NbMo3 (Immm) / LDA / DOS near EF (about ±0.4 eV) 0.537 states/eV per atom
Mg4ScSe5 (I4/mmm), (110) surface, 10.8 Å film / r²SCAN / specific surface energy 0.4 J m-2
Ta2Mo2S7Te (P3m1, no. 156), Vac_Mo[0] center (site 2 of 2), 36 atoms per supercell, pure elements as reference / PET-OMat-S (machine-learned potential) (remark: doubtful: it includes the strain energy of another functional's geometry) / energy of formation 6.0 eV
PtAu3 (P-6m2, no. 187), Ag_Pt center, 1 out of 9 / LDA (remark: doubtful) / DOS near EF (about ±0.4 eV) 0.437 states/eV per atom
MgCd3S3Se (P3m1), (11-20) surface, 10.4 Å film / LDA (remark: doubtful: it includes the strain energy of another functional's geometry) / specific surface energy 0.5 J m-2
SrBi2O4 (C2/m), Na substituting for Sr, 1 in 4 / r2SCAN+D3(BJ) / a-axis length 19.09 angstrom / lattice constant b 4.350 angstrom / lattice parameter c 5.814 angstrom / mean distance between the dopant and its 7 nearest neighbours 2.660 angstrom / change in average atomic volume -3.962 %
Ba2SrTaO6 (C2/m, no. 12), (010) face, 6.0 Å slab / r²SCAN / calculated band gap Eg 0.0 eV
La3YIn4 (P4/mmm, no. 123) / LDA / DOS near EF (about ±0.4 eV) 0.700 states/eV per atom
Mg2Cd3S4Se (Imm2, no. 44), Te_S center (site 2 of 4), 1 out of 20 / r2SCAN+rVV10 / ΔE_sub 0.9 eV
Cd2OS (Cmc21, no. 36), (110) face, 3.5 Å slab / AM05 / calculated band gap Eg 2.0 eV
In3GaAs3Sb (Pmm2, no. 25), Vac_Sb[0] center, supercell of 32 atoms / HSE06 (remark: doubtful: a hybrid seldom loses a moment, so this one has probably kept a false state from its start) / calculated largest gap near EF 0.502 eV / calculated energy separation between the highest filled and lowest empty states 0.000 eV / total spin moment ms of the cell 0.000 μB / largest local magnetic moment (spin contribution) 0.000 μB
Cr3B2 (P4/mbm, no. 127), (101) face, 8.9 Å slab / r²SCAN (remark: doubtful: it includes the strain energy of another functional's geometry) / specific surface energy 3.8 J m-2